Task: estimate the r²SCAN result for CuCr$_{2}$Se$_{4}$ (I4$_{1}$/amd, No. 141).
Answer: density of states within about 0.4 eV of the Fermi energy 0.290 states/eV per atom, spin polarization near the Fermi level 51.71 % and maximum site-projected spin moment 2.733 μB
Experiment gives CuCr2Se4 (spinel, Fd-3m) an ordered moment of 2.8079 μB (for Cr, 4.2 K, B site).

Task: estimate the rev-vdW-DF2 result for PtPdSi$_{2}$ (P2$_{1}$/m, No. 11).
Answer: density of states within about 0.4 eV of the Fermi energy 0.265 states/eV per atom

Q: What does r²SCAN give for Ti2V4TaNbSi8 (Amm2)?
A: The density of states within about 0.4 eV of the Fermi energy is 0.552 states/eV per atom.

Task: estimate the GGA-PBEsol result for a Co atom occupying a Ru lattice site (Co$_{\mathrm{Ru}}$) (next to 3 Pt and 9 Ru) in Ru$_{2}$RhPt (P3m1, No. 156) (6.25% Co).
Answer: density of states within about 0.4 eV of the Fermi energy 1.237 states/eV per atom

Q: What does GGA-PBE give for a neutral Zn vacancy defect (Vac$_{\mathrm{Zn}}$) (site 2 of 3) in CdZn$_{5}$ (P$\bar{6}$m2, No. 187) (24-atom cell)?
A: The density of states within about 0.4 eV of the Fermi energy is 0.292 states/eV per atom.

Task: estimate the GGA-PBE result for a Sn atom occupying an In lattice site (Sn$_{\mathrm{In}}$) in Pd$_{8}$In$_{2}$Se (P4/mmm, No. 123) (25% Sn).
Answer: density of states within about 0.4 eV of the Fermi energy 0.348 states/eV per atom

Q: What does r²SCAN+rVV10 give for WMo$_{2}$TaN$_{4}$ (P$\bar{6}$m2, No. 187)?
A: The density of states within about 0.4 eV of the Fermi energy is 0.321 states/eV per atom.

Task: estimate the GGA-PBEsol result for B31 nickel monosilicide (under -0.5% of biaxial strain in the (001) plane) (remark: doubtful: differences from other cells or methods may come from unequal k-meshes, smearings or other settings).
Answer: density of states within about 0.4 eV of the Fermi energy 0.272 states/eV per atom